First-principles data

The (01-12) surface of NOF3 [R3m] was studied in r2SCAN+rVV10, where its surface energy γ equals 0.07 J m⁻².
the (100) orthorhombic zinc germanium nitride surface [Pna21] was studied in r²SCAN, where its surface energy γ equals 1.83 J m⁻².
Within r²SCAN, the (100) C15 HfCo2 surface is found to have a surface energy γ of 2.59 J m⁻².
Within r²SCAN, the (111) CsTlBa2V2O8 surface [P21] is found to have a surface energy γ of 0.45 J m⁻².
the (100) LiAgGa2Se4 surface [I-4] was studied in r2SCAN+rVV10, where its surface energy γ equals 0.66 J m⁻².
the (301) PbIn2S4 surface [Pnma] was studied in r²SCAN, where its surface energy γ equals 0.44 J m⁻².
the (0001) NiTi(BO3)2 surface [R-3] was studied in r2SCAN+U, where its surface energy γ equals 1.06 J m⁻².
The (103) surface of Tl4CaTe3 [I4/mcm] was studied in r2SCAN+rVV10, where its surface energy γ equals 0.45 J m⁻².
The (100) surface of Mg6MnO8 [Fm-3m] was studied in r²SCAN, where its surface energy γ equals 1.14 J m⁻².
The (105) surface of LaNiRuP2 [I-4m2] was studied in r²SCAN, where its surface energy γ equals 1.11 J m⁻².
the (041) Fr2GeO3 surface [Cmce] was studied in PBEsol, where its surface energy γ equals 0.17 J m⁻².
Within PBEsol, the (010) manganese aluminum boride MAB phase surface is found to have a surface energy γ of 2.66 J m⁻².
Within r²SCAN, a (102) slab of LiCoO2 (lithium cobalt oxide) [Pnma] (spin-unpolarized) is found to have a surface energy γ of 1.54 J m⁻².
the (10-10) Ti3Se4 surface [P63/m] was studied in PBEsol, where its surface energy γ equals 0.81 J m⁻².
Within r²SCAN, the (110) surface of BiInO3 [Pnma] is found to have a surface energy γ of 0.91 J m⁻².
the (100) WReB surface [Ima2] was studied in r²SCAN, where its surface energy γ equals 3.16 J m⁻².